{"formula": "SrGa2I8", "sg": "C2/m", "xc": "r²SCAN+rVV10", "energy separation between the two highest valence bands [eV]": 0.00}
{"formula": "rhombohedral ordered Cs0.5K0.5AlCl4", "sg": "R-3", "xc": "r²SCAN+rVV10", "energy separation between the two highest valence bands [eV]": 0.00}
{"formula": "orthorhombic Na3I2Cl", "sg": "Immm", "xc": "r²SCAN+rVV10", "energy separation between the two highest valence bands [eV]": 0.33}
{"formula": "rhombohedral hafnium nitride iodide", "sg": "R-3m", "xc": "r²SCAN+rVV10", "energy separation between the two highest valence bands [eV]": 0.00}
{"formula": "rhombohedral BaTlTeBr", "sg": "R-3m", "xc": "r²SCAN+rVV10", "energy separation between the two highest valence bands [eV]": 0.14}
{"formula": "orthorhombic lithium palladium oxide (Li2PdO2)", "sg": "Immm", "xc": "DFT (r2SCAN)", "energy separation between the two highest valence bands [eV]": 0.18}
{"formula": "monoclinic neodymium yttrium chromium nitride (NdYCrN4)", "sg": "P21/m", "xc": "DFT (r2SCAN)", "energy separation between the two highest valence bands [eV]": 0.40}
{"formula": "monoclinic gold monosulfide", "sg": "C2/m", "xc": "r²SCAN+rVV10", "energy separation between the two highest valence bands [eV]": 0.15}
{"formula": "Sr6Si2NF", "sg": "Fm-3m", "xc": "r²SCAN+rVV10", "energy separation between the two highest valence bands [eV]": 0.00}
{"formula": "Rb3VTe2Se2", "sg": "Fmm2", "xc": "r²SCAN+rVV10", "energy separation between the two highest valence bands [eV]": 0.08}
{"formula": "C4H8Cl3GaO", "sg": "P21/m", "xc": "r²SCAN+rVV10", "energy separation between the two highest valence bands [eV]": 0.00}
{"formula": "monoclinic potassium gallium arsenide (K2GaAs2)", "sg": "P21/c", "xc": "r²SCAN+rVV10", "energy separation between the two highest valence bands [eV]": 0.00}
{"formula": "orthorhombic barium erbium copper sulfide (BaErCuS3)", "sg": "Cmcm", "xc": "DFT (r2SCAN)", "energy separation between the two highest valence bands [eV]": 0.05}
{"formula": "normal spinel Mg2SnO4", "sg": "Fd-3m", "xc": "DFT (r2SCAN)", "energy separation between the two highest valence bands [eV]": 0.00}
{"formula": "tetragonal C3H2O4", "sg": "P41212", "xc": "r²SCAN+rVV10", "energy separation between the two highest valence bands [eV]": 0.00}
{"formula": "monoclinic silver scandium tin telluride (AgScSnTe3)", "sg": "P21/m", "xc": "r²SCAN+rVV10", "energy separation between the two highest valence bands [eV]": 0.16}